{"compound": "Zr4SiGe", "space_group": "P4/mbm", "system": "2 + 2 superlattice", "method": "GGA-PBEsol", "formation energy from the elements [eV/atom]": -0.83}
{"compound": "ZrTaSiGe3", "space_group": "#25", "system": "2 + 2 superlattice", "method": "GGA-PBEsol", "formation energy from the elements [eV/atom]": -0.37}
{"compound": "Fe2Co4AlGa", "space_group": "P4/mmm", "system": "1 + 1 superlattice", "method": "HSE06 hybrid DFT", "remark": "doubtful: it includes the strain energy of another functional's geometry", "formation energy from the elements [eV/atom]": -0.40}
{"compound": "NaAgCd2In2S6", "space_group": "#7", "system": "2 + 2 superlattice", "method": "r2SCAN meta-GGA", "formation energy from the elements [eV/atom]": -0.79}
{"compound": "YLu", "space_group": "#187", "system": "1 + 1 superlattice", "method": "r2SCAN meta-GGA", "formation energy from the elements [eV/atom]": 0.02}
{"compound": "K2CAs2", "space_group": "#12", "method": "r²SCAN+D3(BJ)", "formation energy from the elements [eV/atom]": -0.11}
{"compound": "MoRh2Ga", "space_group": "I4/mmm", "method": "PET-OMat-S (machine-learned potential)", "formation energy from the elements [eV/atom]": -0.31}
{"compound": "GeScBiS2Te2", "space_group": "#44", "system": "1 + 1 superlattice", "method": "GGA-PBEsol", "formation energy from the elements [eV/atom]": -0.57}
{"compound": "LaYMgAl", "space_group": "#99", "method": "WC", "remark": "doubtful: it includes the strain energy of another functional's geometry", "formation energy from the elements [eV/atom]": -0.24}
{"compound": "InBAl4P2Sb4", "space_group": "#25", "system": "1 + 1 superlattice", "method": "r2SCAN meta-GGA", "formation energy from the elements [eV/atom]": -0.13}
{"compound": "Ru2NiPt8Au", "space_group": "Pmm2", "system": "1 + 1 superlattice", "method": "HSE06 hybrid DFT", "remark": "doubtful: it includes the strain energy of another functional's geometry", "formation energy from the elements [eV/atom]": -0.02}
{"compound": "Fe2PtPdSiGe", "space_group": "P4mm", "system": "1 + 1 superlattice", "method": "rSCAN", "remark": "doubtful: it includes the strain energy of another functional's geometry", "formation energy from the elements [eV/atom]": -0.26}
{"compound": "TiNbCu4Al2", "space_group": "#123", "system": "1 + 1 superlattice", "method": "GGA-PBEsol", "formation energy from the elements [eV/atom]": -0.17}
{"compound": "IrSnSe", "space_group": "#14", "method": "AM05", "remark": "doubtful: it includes the strain energy of another functional's geometry", "formation energy from the elements [eV/atom]": -0.42}
{"compound": "Zr2Fe7", "space_group": "#12", "method": "GGA-PBEsol", "formation energy from the elements [eV/atom]": -0.19}
{"compound": "Co5Cu", "space_group": "P-6m2", "method": "SevenNet-l3i5 (machine-learned potential)", "formation energy from the elements [eV/atom]": 0.01}